Computed values

Mg3Ag3Zn2 [Immm], (100) surface, 8.3 Å film; r²SCAN; work function φ: 3.67 eV
PdAl4Si [I4_1/amd, #141], (110) face, t_film = 4.2 Å; r²SCAN; work function φ: 4.51 eV
IrRh8 [I4/mmm, #139], (001) face, t_film = 3.8 Å; GGA-PBEsol; work function φ: 5.38 eV
MnPt3 [P63/mmc], (0001) surface, 6.8 Å film; r²SCAN; work function φ: 5.23 eV
Hf3S2SeTe3 [Cm, #8], freestanding sheet, 2 layers thick; r2SCAN+D3(BJ); work function φ: 4.86 eV
Na2TcI6 [R-3, #148], freestanding sheet, 2 layers thick; vdW-DF3-opt1; work function φ: 5.93 eV
Ti6VRh5 [Cmmm, #65], (010) face, t_film = 19.3 Å; r2SCAN+SOC; work function φ: 4.43 eV
Zr2CoGa [P2_1/m, #11], (100) face, t_film = 10.2 Å; GGA-PBEsol; work function φ: 3.75 eV